| compound | space group | system | theory | distance from nickel to the furthest atom in its first coordination sphere [Å] | strain component in the direction normal to (001) [%] |
|---|---|---|---|---|---|
| NiPt$_{2}$Au$_{9}$ | C2/m | (001) biaxial strain, ε = -1.5% | DFT-r2SCAN | 2.821 | 2.035 |